Simulation summary

| Crystal | Symmetry | System | Functional | Remark | Result |
|---|---|---|---|---|---|
| a-SiO2 (4.1 F/nm²) | - | Cl atom (in BCl2; bonded to B; one of 2 alike) of reacted BCl3 (split into BCl2 (on O) and Cl (on Si)), adsorbate coverage of 0.69 per nm² | r2SCAN ΔSCF on r2SCAN+rVV10 geometries | not checked against measurements; one small patch, and a learned potential made the glass; the surface is metastable, as it has a lower form; other products may be lower | Cl 2p3/2 BE shift (reference: Cl attached to B in BCl3 vapor) -0.58 eV; Cl 2p3/2 CLS in the initial-state approximation, relative to Cl bonded to B in isolated BCl3 molecules 0.01 eV; electronic relaxation part of the chlorine 2p3/2 XPS shift, referenced to Cl attached to B in BCl3 vapour -0.59 eV |
| adsorbate-free Ir(111) | - | O atom (bonded to C) of intact adsorbed CO, adsorbate coverage of 0.98 per nm² | RPBE ΔSCF on r2SCAN+rVV10 geometries | not checked against measurements | O 1s BE shift (after adding the work function of the surface without adsorbates, reference: O attached to C in CO vapor) -5.15 eV |
| clean Si(100)-p(2×2) surface with asymmetric dimers | - | C atom (bonded to H and 2 C) of intact adsorbed acetylacetone (enol), adsorbate coverage of 0.85 per nm² | r2SCAN+rVV10 | at best metastable, as a reacted form is lower | interatomic distance between bonded C and H atoms 1.08 angstrom; shortest C–C bond length 1.34 angstrom; longest C–C bond length 1.50 angstrom; height along the surface normal, measured from the adsorbate-free slab's topmost heavy atom 2.3 angstrom |
| amorphous In-Ga-Zn oxide (In:Ga:Zn = 2:1:1) | - | O atom (bonded to 2 In and 1 Ga at 1.97 to 2.07 Å), defect-free, quenched sample 1 | HSE06 on r2SCAN geometries | such values missed their lab check; a learned potential made the glass | ¹⁷O NMR quadrupolar coupling parameter C_Q 4.39 MHz |
| reaction of adsorbed MoO2Br2 with adsorbed BH2 to form adsorbed MoO2Br and BH2Br on Mo(110) | - | - | RPBE//rev-vdW-DF2 | this method puts whole depositions too far uphill | ΔE_r (each adsorbed species calculated separately) 0.64 eV |
| gaseous InCl2(OSiMe3)⁻ | - | doublet, anion of: dichloro(trimethylsiloxo)indium | ωB97X-D3(BJ) | - | center–ligand internuclear distance R(In–Cl) 2.444 angstrom; R_In–O 2.042 angstrom; ∠Cl–In–Cl 108 °; smallest Cl–In–O valence angle 105 °; largest ∠Cl–In–O 106 ° |
| GaAs | F-43m | in hydrostatic tension | DFT (r2SCAN) | - | min. phonon freq. (12% avg. linear strain, small-supercell q-points, excl. Γ acoustic modes, imaginary if < 0) 2.15 THz |
| H-covered 3C-SiC(001)-2×1 | - | reaction CH3(g) + H* → CH4(g) (abstraction by a radical) at a surface Si atom, 1.52 nm² cell | rev-vdW-DF2//r2SCAN+rVV10 | r2SCAN+rVV10 missed its lab check on barriers | surface reaction barrier from the adsorbed reactant, E_act 0.09 eV; ΔE‡ measured from the infinitely separated reactants -0.06 eV; E_a,rev (from adsorbed products) 1.12 eV; energetic span δE, max(E_j − E_i) with state j after state i, desorption included 0.10 eV |
| reaction [B(OH)3] + C4H6O6 ⇌ [B(C4H4O6)(OH)] + 2 H2O in aqueous solution | - | ligand, in any protonation state: L-tartrate | ωB97M-V/SMD//B3LYP-D4 with 12 explicit outer waters plus a DLPNO-CCSD(T) correction found without them | not checked against measurements, and ωB97M-V/SMD's mean absolute error on binding constants is 1.8 log units | log K at 25 °C -1.0 |
| bare W(110) | - | tetrakis(dimethylamido)hafnium adsorbed on a full inhibitor layer of p-toluidine (bound by toluidine → C7H8N* + ½ H2; 2.0 per nm²), less one molecule per cell,, 1.48 nm² cell | rev-vdW-DF2//r2SCAN+rVV10 | not checked against measurements | E_ads of the molecule (negative = bound) -0.74 eV |
| the reaction MoO2Cl2* + H* → MoO2Cl* + HCl* on Si-terminated tetragonal MoSi2(112) | - | - | RPBE//rev-vdW-DF2 | this method puts whole depositions too far uphill; the surface itself rearranges | ΔE_r (each adsorbed species calculated separately) 0.39 eV |
| the reaction Ta(NH)F2* → TaF2* + NH* on N-terminated ε-TaN(10-11) | - | - | r2SCAN+rVV10//rev-vdW-DF2 | this method puts whole depositions too far uphill | ΔE_r (each adsorbed species calculated separately) 0.20 eV |
| amorphous mixed oxide of indium, gallium and zinc in the atomic proportions 4:2:3 | - | In atom (with a share of the trapped electrons; neighbours O at 2.10, 2.18, 2.21 and 2.22 Å; nearest metal Ga at 2.91 Å; 4.66 Å from the defect) at interstitial H (charge -1; as a hydroxyl; nearest metals Ga at 2.4 Å, Zn at 2.5 Å, Ga at 2.8 Å, Ga at 2.9 Å and In at 3.0 Å) | LAK ΔSCF on r2SCAN geometries | not checked against measurements; a learned potential made the glass; it may ionize in a larger cell; metals trap two of the electrons, and in HSE06 such forms are almost never as stable as charge +1; includes a lasting rearrangement of the glass; without the cell's charged background, about 0.2 eV higher per unit of positive charge | In 3d core-level binding energy shift relative to the In average in the defect-free film -0.65 eV |
| bare Ru(0001) | - | reaction [CH3S]* + HfCp(NMe2)3 → NMe2* + [CH3S]Hf(C5H5)(NMe2)2 (HfCp(NMe2)3 = (cyclopentadienyl)tris(dimethylamido)hafnium) at a full inhibitor layer of methanethiol (bound by MeSH → CH3S* + ½ H2; 6.3 per nm²), less one molecule per cell,, 1.57 nm² cell, gas at 10 Pa | transition-state theory on optB88-vdW//r2SCAN+rVV10 | not checked against measurements; an unconfirmed saddle; with estimated vibrations | log10 of the forward rate constant from the adsorbed state (s⁻¹) at 250 °C -14.0 |
| a-HfO2 with a surface OH coverage of 6.7 per nm² | - | reaction O-H* + HfI4 → O-HfI3* + HI at a full inhibitor layer of trimethoxy(propyl)silane (bound by Si(nPr)(OMe)3 + H* → SiC5H13O2* + CH4O; 2.5 per nm²), cell footprint 1.19 nm², gas pressure set to 10 Pa | transition-state theory on ωB97M-V//r2SCAN+rVV10 | not checked against measurements; one patch of a glass that a learned potential made; the separated products may be too high; with estimated vibrations | E_a for desorption of the gaseous product (Arrhenius, 250 °C) 0.34 eV; log10 of the first-order rate constant for desorption of the gaseous product in s⁻¹ at 250 °C 12.2 |
| TiRuP | P-62m, #189 | after r2SCAN structural relaxation | LAK + Boltzmann transport with a constant mean free path | the same calculation in r2SCAN missed its lab check; so anisotropic that a polycrystal's value can lie far from the mean | apparent carrier concentration from the magnitude of the mean Hall coefficient at 295 K 1.63 ×10²² cm⁻³; Hall mobility at 295 K normalized to a 1 nm mean free path 2.49 cm²/(V s) |